Simulation summary

According to Boltzmann equation in the hybrid HSE06, Rb2HfO3 in Pnma (temperature: 300) has a mean lattice thermal conductivity at 300 K by the Boltzmann equation in HSE06 of 1.12 W/(m K), a lattice thermal conductivity in its worst direction at 300 K by the Boltzmann equation in HSE06 of 0.64 W/(m K), a ratio of the best direction's lattice thermal conductivity to the worst's at 300 K by the Boltzmann equation in HSE06 of 3.00, a mean width of the phonons, as a share of their frequency, at 300 K by the Boltzmann equation in HSE06 of 7.31 % and a share of the lattice thermal conductivity that is tunnelling between modes at 300 K by the Boltzmann equation in HSE06 of 22.23 %.
According to Boltzmann equation in the hybrid HSE06, calcite-type VBO3 (temperature: 300) (remark: without scattering by spins) has a mean lattice thermal conductivity at 300 K by the Boltzmann equation in HSE06 of 33.75 W/(m K), a lattice thermal conductivity in its worst direction at 300 K by the Boltzmann equation in HSE06 of 32.20 W/(m K) and a ratio of the best direction's lattice thermal conductivity to the worst's at 300 K by the Boltzmann equation in HSE06 of 1.07.
According to Boltzmann equation in the hybrid HSE06, BiZrRuO6 in P312 (temperature: 300) (remark: without scattering by spins) has a mean lattice thermal conductivity at 300 K by the Boltzmann equation in HSE06 of 1.42 W/(m K), a lattice thermal conductivity in its worst direction at 300 K by the Boltzmann equation in HSE06 of 1.31 W/(m K) and a ratio of the best direction's lattice thermal conductivity to the worst's at 300 K by the Boltzmann equation in HSE06 of 1.13.
According to Boltzmann equation in the hybrid HSE06, AgIn2AsTe2 in I-4m2 (temperature: 300) has a mean lattice thermal conductivity at 300 K by the Boltzmann equation in HSE06 of 2.70 W/(m K), a lattice thermal conductivity in its worst direction at 300 K by the Boltzmann equation in HSE06 of 1.76 W/(m K), a ratio of the best direction's lattice thermal conductivity to the worst's at 300 K by the Boltzmann equation in HSE06 of 1.80, a mean width of the phonons, as a share of their frequency, at 300 K by the Boltzmann equation in HSE06 of 2.83 % and a share of the lattice thermal conductivity that is tunnelling between modes at 300 K by the Boltzmann equation in HSE06 of 2.79 %.
When LiTaO3 (R3c) is measured, the thermal conductivity is 4.4 W/(m K) (298 K). According to Boltzmann equation in the hybrid HSE06, ferroelectric LiTaO3 (temperature: 300) has a mean lattice thermal conductivity at 300 K by the Boltzmann equation in HSE06 of 5.97 W/(m K), a lattice thermal conductivity in its worst direction at 300 K by the Boltzmann equation in HSE06 of 5.31 W/(m K), a ratio of the best direction's lattice thermal conductivity to the worst's at 300 K by the Boltzmann equation in HSE06 of 1.37, a mean width of the phonons, as a share of their frequency, at 300 K by the Boltzmann equation in HSE06 of 3.09 % and a share of the lattice thermal conductivity that is tunnelling between modes at 300 K by the Boltzmann equation in HSE06 of 7.24 %.
According to Boltzmann equation in the hybrid HSE06, CdAl4Sb4S in R3m (temperature: 300) has a mean lattice thermal conductivity at 300 K by the Boltzmann equation in HSE06 of 12.29 W/(m K), a lattice thermal conductivity in its worst direction at 300 K by the Boltzmann equation in HSE06 of 7.97 W/(m K), a ratio of the best direction's lattice thermal conductivity to the worst's at 300 K by the Boltzmann equation in HSE06 of 1.81, a mean width of the phonons, as a share of their frequency, at 300 K by the Boltzmann equation in HSE06 of 0.70 % and a share of the lattice thermal conductivity that is tunnelling between modes at 300 K by the Boltzmann equation in HSE06 of 0.58 %.
At the Boltzmann equation in the hybrid HSE06 level, La2SnSe in I41/amd (temperature: 300, grain: 1) (remark: without scattering by electrons; metallic, and in good metals electrons carry most of the heat; the lattice part leaves out scattering by electrons, so may be too high) shows a mean lattice thermal conductivity at 300 K by the Boltzmann equation in HSE06 of 9.88 W/(m K), a lattice thermal conductivity in its worst direction at 300 K by the Boltzmann equation in HSE06 of 8.19 W/(m K), a ratio of the best direction's lattice thermal conductivity to the worst's at 300 K by the Boltzmann equation in HSE06 of 1.31 and a mean lattice thermal conductivity in grains of 1 nm at 300 K by the Boltzmann equation in HSE06 of 0.567 W/(m K).
At the Boltzmann equation in the hybrid HSE06+D3 level, Bi2TeS2 in R3m (temperature: 300) shows a mean lattice thermal conductivity at 300 K by the Boltzmann equation in HSE06 of 1.98 W/(m K), a lattice thermal conductivity in its worst direction at 300 K by the Boltzmann equation in HSE06 of 1.13 W/(m K), a ratio of the best direction's lattice thermal conductivity to the worst's at 300 K by the Boltzmann equation in HSE06 of 2.13, a mean width of the phonons, as a share of their frequency, at 300 K by the Boltzmann equation in HSE06 of 3.73 % and a share of the lattice thermal conductivity that is tunnelling between modes at 300 K by the Boltzmann equation in HSE06 of 8.03 %.